First-principles data

At the r²SCAN + spin-orbit coupling level, holes in Ca2MgBiSb in Cmc21 (remark: The undoped crystal's own electrons and holes change the coefficient by 10 μV/K or more up to 10¹⁹ per cm³ at 600 K and up to 10¹⁹ at 900 K, and the second set's often at heavier doping and lower temperature too. Those values hang on the gap, and on giving electrons and holes the same relaxation time. r2SCAN usually makes a gap too narrow. HSE06 gives these bands a gap of 0.35 eV) shows a Seebeck coefficient (1e+18 cm⁻³ doping, 300 K) of 306 uV/K, a Seebeck coefficient (1e+19 cm⁻³ doping, 300 K) of 135 uV/K and a Seebeck coefficient (1e+20 cm⁻³ doping, 300 K) of 53 uV/K.